Formula	Symmetry	Theory	Remark	Enthalpy of formation [eV/atom]
infinite-layer CuCaO2	-	SevenNet-l3i5 (machine-learned potential)	-	-1.78
SnSi3	P3m1	vdW-DF-cx	-	0.15
AlIr2W	P4/mmm	GGA-PBEsol	-	-0.61
PbZnY	F-43m	LAK	doubtful: it includes the strain energy of another functional's geometry	-0.17